DFT results

According to ωB97X-D3(BJ), a ligand-exchange intermediate for CuCl(g) + Ga(CH3)3(g) → Cu(CH3)(g) + Ga(CH3)2Cl(g) (singlet state, old and new bonds both present) has a r(Cu–Cl) of the scissile bond of 2.19 angstrom, a Mayer bond index of the Cu-Cl bond that the reaction cleaves of 0.67, a r(Ga–C) of the scissile bond of 2.41 angstrom, a Mayer bond index of the Ga-C bond that the reaction cleaves of 0.34, a r(Cu–C) for the bond made in the reaction of 1.98 angstrom and a MBO of the Cu–C bond that forms in the reaction of 0.76.